DFT results

Calculations on Sn3GeSi2N8 (space group Pm) with GGA-PBE (remark: doubtful: it includes the strain energy of another functional's geometry) yield an energy of formation of -0.10 eV/atom.